Simulation summary

formula & space group & case & method & remark & result \\
\hline
trigonal C4 Ge1 Mo1 W2 & P3m1, no. 156 & +1% isotropic strain within the (11$\bar{2}$0) plane & r2SCAN+rVV10 & - & D(E) averaged from about 0.2 eV below to about 0.2 eV above E$_F$ 0.461 states/eV per atom; strain-induced change in total energy 2.698 meV/atom; average in-plane normal stress (+ tensile, − compressive) 3.639 GPa \\
tetragonal Cd1 Cs2 F6 Li1 & I4/mmm, no. 139 & - & HISS & doubtful: it relaxed to a cell whose proportions differ from the given one's by over 8% & D(E) averaged from about 0.2 eV below to about 0.2 eV above E$_F$ 0.548 states/eV per atom \\
tetragonal Ir1 Ta7 & I4/mmm, no. 139 & - & GGA-PBEsol & - & D(E) averaged from about 0.2 eV below to about 0.2 eV above E$_F$ 0.672 states/eV per atom; arithmetic mean of the Voigt and Reuss shear moduli 90.77 GPa; Hill Young's modulus E$_H$ 240.8 GPa; elastic modulus C$_{11}$ 349.4 GPa; elastic modulus C$_{12}$ 172.4 GPa; elastic modulus C$_{13}$ 176.9 GPa \\
cubic Ni5 Ta1 & F$\bar{4}$3m, no. 216 & uniaxial [111] strain of +2.4%, laterally clamped & MVS & - & D(E) averaged from about 0.2 eV below to about 0.2 eV above E$_F$ 0.784 states/eV per atom \\
hexagonal Co2 Ir3 Ti3 & P$\bar{6}$2m, no. 189 & - & GGA-PBEsol & - & D(E) averaged from about 0.2 eV below to about 0.2 eV above E$_F$ 0.935 states/eV per atom \\
CdCo2P2 & I4/mmm & - & vdW-DF3-opt2 & - & D(E) averaged from about 0.2 eV below to about 0.2 eV above E$_F$ 0.634 states/eV per atom \\
hexagonal Ag1 Ba1 Sn1 & P$\bar{6}$m2, no. 187 & - & GGA-PBEsol & doubtful & D(E) averaged from about 0.2 eV below to about 0.2 eV above E$_F$ 0.395 states/eV per atom \\
rhombohedral S1 Te1 Y2 & R$\bar{3}$m, no. 166 & - & r²SCAN & - & D(E) averaged from about 0.2 eV below to about 0.2 eV above E$_F$ 0.332 states/eV per atom; average electron speed at the Fermi level 3.775 10⁵ m/s; directionally averaged bare plasma frequency 2.224 eV; in-plane Drude plasma frequency 2.591 eV; direction-averaged ρλ 47.40 10⁻¹⁶ Ω m²; basal-plane ρλ 35.55 10⁻¹⁶ Ω m² \\
Ta2IrCo5 & Amm2 & - & rev-vdW-DF2 & - & D(E) averaged from about 0.2 eV below to about 0.2 eV above E$_F$ 0.899 states/eV per atom \\
HfZrCSe & P63mc & on the lattice of HfZrCS & HSE & - & D(E) averaged from about 0.2 eV below to about 0.2 eV above E$_F$ 0.153 states/eV per atom \\
tetragonal Al1 Hg3 La1 & I4mm, no. 107 & -1% isotropic strain within the (001) plane & r2SCAN+SOC & - & D(E) averaged from about 0.2 eV below to about 0.2 eV above E$_F$ 0.407 states/eV per atom; strain-induced change in total energy 1.439 meV/atom; average in-plane normal stress (+ tensile, − compressive) -0.918 GPa \\
Ag3AuInSn & P3m1 & on the lattice of Pd3AuInSn & GGA-PBEsol & - & D(E) averaged from about 0.2 eV below to about 0.2 eV above E$_F$ 0.306 states/eV per atom; directionally averaged bare plasma frequency 7.011 eV; in-plane Drude plasma frequency 7.200 eV; unscreened plasma frequency along c 6.617 eV; direction-averaged ρλ 11.08 10⁻¹⁶ Ω m²; basal-plane ρλ 10.62 10⁻¹⁶ Ω m² \\
cubic Cu4 Mg1 Y1 & F$\bar{4}$3m, no. 216 & lattice fixed to that of MgYCo$_4$ & HSE12s & - & D(E) averaged from about 0.2 eV below to about 0.2 eV above E$_F$ 0.365 states/eV per atom \\
ScAgNiSn & F-43m & - & vdW-DF3-opt1 & - & D(E) averaged from about 0.2 eV below to about 0.2 eV above E$_F$ 0.425 states/eV per atom; average electron speed at the Fermi level 4.562 10⁵ m/s \\
D019 WCo3 & P63/mmc & -3% biaxial strain in the (10-10) plane & r²SCAN & - & D(E) averaged from about 0.2 eV below to about 0.2 eV above E$_F$ 0.521 states/eV per atom; spin polarization near the Fermi level 8.26 %; maximum local spin moment 0.752 Bohr magnetons; strain-induced change in total energy 32.24 meV/atom; average in-plane normal stress (+ tensile, − compressive) -17.05 GPa \\
hexagonal C1 Sn1 Ti1 Zr1 & P6$_3$mc, no. 186 & lattice fixed to that of ScZrSnC & GGA-PBEsol & - & D(E) averaged from about 0.2 eV below to about 0.2 eV above E$_F$ 0.488 states/eV per atom \\
hexagonal Cu2 Ga3 La1 & P6/mmm, no. 191 & - & optB86b-vdW & - & D(E) averaged from about 0.2 eV below to about 0.2 eV above E$_F$ 0.316 states/eV per atom \\
cubic Cd1 In1 Sc2 & Fm$\bar{3}$m, no. 225 & - & r2SCAN+SOC & - & D(E) averaged from about 0.2 eV below to about 0.2 eV above E$_F$ 0.809 states/eV per atom; average electron speed at the Fermi level 2.705 10⁵ m/s \\
rhombohedral Ga4 In1 P2 Sb3 & R3m, no. 160 & at a pressure of 4 GPa & GGA-PBEsol & - & D(E) averaged from about 0.2 eV below to about 0.2 eV above E$_F$ 0.029 states/eV per atom \\
tetragonal Ge1 Mg2 Rh4 Zr1 & P4/mmm, no. 123 & - & OFR2 & - & D(E) averaged from about 0.2 eV below to about 0.2 eV above E$_F$ 0.262 states/eV per atom \\
hexagonal Ba1 Ga1 Ni1 & P6$_3$/mmc, no. 194 & - & HSE03 & - & D(E) averaged from about 0.2 eV below to about 0.2 eV above E$_F$ 0.841 states/eV per atom \\
rhombohedral Al1 As1 B1 Sb1 & R3m, no. 160 & at a pressure of 2 GPa & TASK & - & D(E) averaged from about 0.2 eV below to about 0.2 eV above E$_F$ 0.229 states/eV per atom; average electron speed at the Fermi level 11.62 10⁵ m/s \\
orthorhombic Al1 Ir2 Mg2 & Immm, no. 71 & - & WC & - & D(E) averaged from about 0.2 eV below to about 0.2 eV above E$_F$ 0.406 states/eV per atom \\
tetragonal Ag2 Al2 La1 & I4/mmm, no. 139 & (110) biaxial strain, ε$_∥$ = +1.5%, ε$_⊥$ = 0 & GGA-PBEsol & - & D(E) averaged from about 0.2 eV below to about 0.2 eV above E$_F$ 0.667 states/eV per atom; strain-induced change in total energy 5.369 meV/atom; average in-plane normal stress (+ tensile, − compressive) 2.609 GPa \\
orthorhombic Co2 Mo1 W1 & Cmmm, no. 65 & - & HSE & - & D(E) averaged from about 0.2 eV below to about 0.2 eV above E$_F$ 0.470 states/eV per atom \\
Ir2CdAl & P4/mmm & - & vdW-DF3-opt2 & - & D(E) averaged from about 0.2 eV below to about 0.2 eV above E$_F$ 0.359 states/eV per atom; average electron speed at the Fermi level 6.847 10⁵ m/s \\
tetragonal Mo3 Sn1 & P4/mmm, no. 123 & - & GGA-PBEsol & - & D(E) averaged from about 0.2 eV below to about 0.2 eV above E$_F$ 1.078 states/eV per atom; average electron speed at the Fermi level 3.731 10⁵ m/s; directionally averaged bare plasma frequency 5.834 eV; in-plane Drude plasma frequency 5.763 eV; unscreened plasma frequency along c 5.975 eV; direction-averaged ρλ 6.760 10⁻¹⁶ Ω m² \\
Ir5Co3 & P4/mmm & - & HSE & - & D(E) averaged from about 0.2 eV below to about 0.2 eV above E$_F$ 0.530 states/eV per atom; spin polarization near the Fermi level -13.89 %; maximum local spin moment 2.364 Bohr magnetons \\
Ba2CoGa & R3m & - & r²SCAN & - & D(E) averaged from about 0.2 eV below to about 0.2 eV above E$_F$ 1.192 states/eV per atom \\
monoclinic Ag2 Au3 & C2/m, no. 12 & -2.4% isotropic strain within the (001) plane & r2SCAN+rVV10 & - & D(E) averaged from about 0.2 eV below to about 0.2 eV above E$_F$ 0.264 states/eV per atom; average in-plane normal stress (+ tensile, − compressive) -2.912 GPa \\
tetragonal Cu1 O4 Pb2 & I4/mmm, no. 139 & - & optB86b-vdW & - & D(E) averaged from about 0.2 eV below to about 0.2 eV above E$_F$ 0.412 states/eV per atom \\
α-SnO & P4/nmm & -2% uniaxial strain along [110] & HSE06+D3(BJ) & - & D(E) averaged from about 0.2 eV below to about 0.2 eV above E$_F$ 0.041 states/eV per atom; strain-induced change in total energy 4.252 meV/atom; longitudinal stress in uniaxial tension (+) or compression (−) -4.211 GPa \\